Computed values

Al2NP (No. 164) by PW91 (remark: doubtful: it includes the strain energy of another functional's geometry) => heat of formation -0.28 eV atom⁻¹
Mg4As2S (No. 123) by MACE-MPA-0 (machine-learned potential) => heat of formation -0.60 eV atom⁻¹
Sr2H2ClBr (No. 99) by PBE+D2 (remark: doubtful: it includes the strain energy of another functional's geometry) => heat of formation -1.65 eV atom⁻¹
Ni2SiGe (No. 26) by PBEsol => heat of formation -0.43 eV atom⁻¹